Simulation summary

formula  symmetry  case  method  remark  density of states within about 0.2 eV of the Fermi energy [states/eV per atom]
tetragonal Mn5Ta4W  P4/mmm, No. 123  (110) surface, 8.5 Å thick film  PBEsol  -  0.999
trigonal Au2BiCu2Sn3  P3m1, No. 156  (11-20) surface, 6.4 Å thick film  LDA  doubtful  0.450
TiW2NbO8  Cmm2  (100) surface, 10.1 Å film  r2SCAN  -  0.366
tetragonal HfPt7  I4/mmm, No. 139  (100) surface, 7.9 Å thick film  r2SCAN+SOC  -  0.914
Sc3AgIn2  P-3m1  (10-10) surface, 12.8 Å film  BEEF-vdW  -  1.021
Cr3C  Pnma  (010) surface, 13.2 Å film  HSE06  -  0.556
hexagonal niobium metal (Nb)  P63/mmc, No. 194  (10-10) surface, 9.4 Å thick film  r2SCAN+rVV10  -  1.169
ScPt2In  -  (110) film, about 7 Å thick, with Cd for the outermost In  r2SCAN  -  0.329